First-principles data

## SiH(OSiH3)(SiH3)-SiH3 as a cluster model of native oxide on Si, Si-Si bond oxidized by H2O2(aq) with HF(aq), 3 further explicit waters, etchant at 1 mol/L, its parts already together, multistep oxidation
r2SCAN-D4/SMD//B3LYP-D4 results
remark: this method missed its lab check
ΔG‡(25 °C, largest rise from reactants or any earlier minimum): 67.9 kJ/mol
common logarithm of the transition-state theory (TST) rate per bond per second with 1 molar pre-associated etchant at 25 °C: 0.9

## Al-N bond breaking by HBr(aq) in AlN modeled as an Al(OH)2(H2O)-NHAl(OH)2(H2O) cluster, 3 further explicit waters, etchant at 1 mol/L, its parts already together, a path on which the metal first binds the new group
ωB97M-V/C-PCM//B3LYP-D4 results
remark: this method missed its lab check; the metal has fewer neighbors than in many solids, so may react far more easily than its film; the metal may hold too few waters; ωB97M-V's barriers on metals are below measured ones; forms with a further bridge, which can be much lower, were left out
ΔG‡(25 °C, largest rise from reactants or any earlier minimum): 81.2 kJ/mol
common logarithm of the transition-state theory (TST) rate per bond per second with 1 molar pre-associated etchant at 25 °C: -1.4

## Si-O bond rupture in the Si(C6H5)(OH)2-OSiH3 model cluster by H3PO4-assisted water attack in aqueous solution, representing a low-k film or a silane monolayer, 3 further explicit waters, etchant at 1 mol/L, associative path
ωB97M-V/SMD//B3LYP-D4 results
remark: this method missed its lab check
ΔG‡(25 °C, largest rise from reactants or any earlier minimum): 87.7 kJ/mol
log10 of the per-bond transition state theory rate in s⁻¹ at 25 °C in 1 M etchant: -2.6
log k2 (Eyring, per bond, k2 in M⁻¹ s⁻¹, 25 °C, infinite dilution): -2.6

## the aqueous cleavage of the Ge-O bond of Ge(OH)-OGeOH (a cluster model of GeO) by F⁻, 3 further explicit waters, etchant at 1 mol/L, associative path
ωB97M-V/C-PCM//B3LYP-D4 results
remark: this method missed its lab check; counts from a minimum that may not be reached
activation free energy at 25 °C (largest rise from the reactants or any earlier minimum, on or off the pathway): 68.7 kJ/mol
log10 of the per-bond transition state theory rate in s⁻¹ at 25 °C in 1 M etchant: 0.8

## acid hydrolysis of the Cd–S bond in the CdS cluster model Cd(OH)(H2O)2-SH by aqueous H3O⁺, 3 further explicit waters, etchant at 1 mol/L, hydrolysis
LC-ωPBE-D3(BJ)/SMD//B3LYP-D4 results
remark: this method missed its lab check; the metal has fewer neighbors than in many solids, so may react far more easily than its film; the metal may hold too few waters; ωB97M-V's barriers on metals are below measured ones
ΔG‡(25 °C, largest rise from reactants or any earlier minimum): 55.4 kJ/mol
log10 of the per-bond transition state theory rate in s⁻¹ at 25 °C in 1 M etchant: 3.1

## water-induced splitting of the Si–N linkage of Si(NH2)2(OH)-NHSiH3 (a molecular model of silicon nitride) in aqueous media, 1 further explicit water, in pure water, associative path
ωB97M-V/SMD//B3LYP-D4 results
remark: this method missed its lab check; ωB97M-V's Si-N barriers are far below those from measured etch rates
ΔG‡(25 °C, largest rise from reactants or any earlier minimum): 74.0 kJ/mol
log10 of the reaction rate per bond in 1/s from the Eyring equation for pure water at 25 °C: -0.2

## aqueous cleavage of the Si-Si bond of Si(OH)F-Si on an edge of a ten-atom cage cut from silicon and capped with H, as on a (100) face (a cluster model of silicon) by acid hydrolysis with H3O⁺, 3 further explicit waters, etchant at 1 mol/L, an alternative to the lowest path found, direct path with no adduct
ωB97M-V/C-PCM//B3LYP-D4 results
remark: this method missed its lab check; probably too high, as the hydronium must stay beside the bond
ΔG‡(25 °C, largest rise from reactants or any earlier minimum): 149.6 kJ/mol

## F⁻-assisted hydrolysis of the Si–O bond in Si(OSiH3)3-OH (SiO2 cluster model) in aqueous solution, 3 further explicit waters, etchant at 1 mol/L, an alternative to the lowest path found, associative path
LC-ωPBE-D3(BJ)/SMD//B3LYP-D4 results
remark: this method missed its lab check
ΔG‡(25 °C, largest rise from reactants or any earlier minimum): 74.5 kJ/mol